Computed values

orthorhombic YRhIn4 (space group No. 63)
functional: r2SCAN meta-GGA
density of states at the Fermi level: 0.35 per eV per atom

tetragonal TiTa (space group No. 123)
functional: r2SCAN meta-GGA
density of states at the Fermi level: 1.43 per eV per atom

tetragonal BaAu3Ga4 (space group No. 123)
functional: r2SCAN meta-GGA
density of states at the Fermi level: 0.37 per eV per atom

orthorhombic Sc2Cu2Ga3 (space group No. 63)
functional: r2SCAN meta-GGA
density of states at the Fermi level: 0.50 per eV per atom